According to r2SCAN+rVV10, lone vanadium atom on a free-standing one-layer 1H-WSe2 membrane with a top-side Se vacancy dimer (adsorbed from above, 79-atom sheet supercell) has a HOMO energy relative to the vacuum level on the atom's side of -4.91 eV and an absolute LUMO level on the vacuum scale, atom side of -4.02 eV.